Compound; Space group; Functional; K_0 [GPa]
Cu3CdMnAsO6; C2; r2SCAN+U; 133
Y2SnSe4; C2/m; r2SCAN+rVV10; 41